DFT results

Task: estimate the DFT-r2SCAN result for FePt6In [P4/mmm].
Answer: number of 5p electrons per indium atom in filled states 2.1 and In 5p-band center vs. E_F (occupied states) -4.78 eV

Q: What does DFT-r2SCAN give for Cu3Au6Zn2 [P-1, triclinic]?
A: The V_zz(Zn) is 1.53 ×10²¹ V/m², the η of the EFG at Zn is 0.23, the magnitude of e²qQ/h at the Zn site is 4.51 MHz and the highest nuclear quadrupole resonance frequency of zinc is 1.34 MHz.

Q: What does DFT-r2SCAN give for HfPd5Sb [P4/mmm]?
A: The bare conduction-electron plasma energy E_p is 2.58 eV, the minimum Drude plasma frequency over polarization directions is 2.29 eV, the solar energy absorption of an opaque layer is 42 %, the luminous transmittance of a 10 nm thick film is 13 %, the spectral extent of optical hyperbolicity is 0.00 eV and the average imaginary part of the interband relative permittivity (800–2500 nm) is 35.

Q: What does DFT-r2SCAN give for Sr3Rh2O6 [R-3c, rhombohedral]?
A: The number of 4d electrons per rhodium atom in filled states is 7.4, the centroid of the occupied Rh 4d PDOS (E_VBM = 0) is -2.57 eV, the number of 2p electrons per oxygen atom in filled states is 5.1 and the centroid of the occupied O 2p PDOS (E_VBM = 0) is -3.76 eV.

Q: What does r2SCAN+rVV10 give for C12H11ClN4O2 [P-1, triclinic]?
A: The V_zz(Cl) is 34.7 ×10²¹ V/m², the η of the EFG at Cl is 0.15, the magnitude of e²qQ/h at the Cl site is 68.5 MHz and the highest nuclear quadrupole resonance frequency of chlorine is 34.4 MHz.

Q: What does DFT-r2SCAN give for CaCuSi2 [P21/m, monoclinic]?
A: The atomic volume is 18 A^3/atom.

Q: What does DFT-r2SCAN give for ZrIrGa [P-62m]?
A: The bare plasma frequency ω_pl is 3.51 eV, the √⟨v_F²⟩ is 4.10 ×10⁵ m/s, the ρλ is 18.2 ×10⁻¹⁶ Ω m², the smallest principal plasma frequency is 2.47 eV, the ω_p,max is 4.98 eV and the figure of merit ρλ along the optimal transport axis is 10.5 ×10⁻¹⁶ Ω m².

Q: What does DFT-r2SCAN give for CoGa4 [R-3m, rhombohedral]?
A: The spectral extent of optical hyperbolicity is 0.00 eV and the average imaginary part of the interband relative permittivity (800–2500 nm) is 27.